Calculated properties

According to TPSSh, cubic ZnS (+3% [110]/[001] shear strain) has a calculated E<sub>gap</sub> of 3.0 eV. In the lab, unstrained ZnS (sphalerite, F-43m) shows a band gap of 3.6 eV (at Γ).
At the DD-r2SCANH level, Ti<sub>2</sub>S<sub>4</sub>Br<sub>3</sub>Cl (#1) shows a calculated E<sub>gap</sub> of 2.2 eV.
According to DFT (r2SCAN), Zr2AlIn (Pmmm) has a calculated E<sub>gap</sub> of 0.0 eV.
At the PBEsol+SOC level, WMnB<sub>4</sub> (#71) shows a calculated E<sub>gap</sub> of 0.0 eV.
At the DFT (PBEsol) level, MgHgS2 (Pmn21) (on the lattice of MgHgSe2) shows a calculated E<sub>gap</sub> of 1.2 eV.
According to HSE12s, Ir<sub>2</sub>YB<sub>2</sub> (#70) has a calculated E<sub>gap</sub> of 0.0 eV.
At the hybrid DFT (HSE06) level, wurtzite CdSe ((10-10) plane strained biaxially by +1%, remaining dimensions unchanged) shows a calculated E<sub>gap</sub> of 1.5 eV. In experiments on unstrained CdSe (hexagonal, P63mc), the band gap is 1.74 eV.
According to B3LYP, SrKI<sub>3</sub> (#63) has a calculated E<sub>gap</sub> of 5.2 eV.
At the hybrid DFT (HSE06) level, ZnCuAgSiTeSe<sub>3</sub> (#1) shows a calculated E<sub>gap</sub> of 1.7 eV.
At the B1WC level, InZnCsBr<sub>5</sub>Cl (#1) shows a calculated E<sub>gap</sub> of 4.0 eV.
According to DFT-LDA, CdBaGe (#194) (lattice fixed to that of BaAuGe) has a calculated E<sub>gap</sub> of 0.0 eV.
At the CAM-B3LYP+SOC level, Si3GeO8 (Cc) shows a calculated E<sub>gap</sub> of 10.1 eV.
At the OFR2 level, AlBNP (#25) (-2.4% [001] uniaxial strain) shows a calculated E<sub>gap</sub> of 0.0 eV.
At the hybrid DFT (HSE06) level, Nb6Pt3CuNi2 (C2/m) (at 20 GPa) shows a calculated E<sub>gap</sub> of 0.0 eV.
At the DD-r2SCANH level, Au<sub>3</sub>ScY<sub>2</sub>O<sub>6</sub> (#12) shows a calculated E<sub>gap</sub> of 4.0 eV.
According to HISS+SOC, ordered Sr<sub>1.5</sub>Ca<sub>0.5</sub>Mg (#123) has a calculated E<sub>gap</sub> of 0.0 eV.
According to rev-vdW-DF2, Bi<sub>4</sub>Sn<sub>2</sub>ZnHg (#82) has a calculated E<sub>gap</sub> of 0.0 eV.
At the DFT (PBEsol) level, BiAlSr<sub>2</sub>O<sub>6</sub> (#87) shows a calculated E<sub>gap</sub> of 1.0 eV.
According to hybrid DFT (HSE06), ordered In<sub>0.75</sub>Al<sub>0.25</sub>As (#156) has a calculated E<sub>gap</sub> of 0.8 eV.
At the LAK level, In<sub>2</sub>Ga<sub>4</sub>PSb<sub>5</sub> (#156) shows a calculated E<sub>gap</sub> of 0.0 eV.
At the DFT-LDA level, TaSc<sub>6</sub>SbO<sub>2</sub> (#225) shows a calculated E<sub>gap</sub> of 0.0 eV.
At the r2SCAN+rVV10 level, C15 Ni<sub>2</sub>Sc shows a calculated E<sub>gap</sub> of 0.0 eV.
According to HISS, AlV<sub>5</sub> (#65) has a calculated E<sub>gap</sub> of 0.0 eV.
At the hybrid DFT (HSE06) level, 2H delafossite AlCuO<sub>2</sub> shows a calculated E<sub>gap</sub> of 3.5 eV.